We ran r²SCAN+rVV10 on ScCrBr6 [P-31c] and found that its maximum spin polarization of the current over all directions is 0.0 %, its maximum altermagnetic spin splitting is 0.00 eV and its average altermagnetic spin splitting is 0.000 eV.
When rutile-type vanadium(II) fluoride is calculated with r2SCAN, the maximum spin polarization of the current over all directions is 0.0 %, the maximum altermagnetic spin splitting is 0.00 eV, the average altermagnetic spin splitting is 0.000 eV and the stabilization energy of the best altermagnetic state over the best non-altermagnetic state is -5.7 meV per magnetic atom.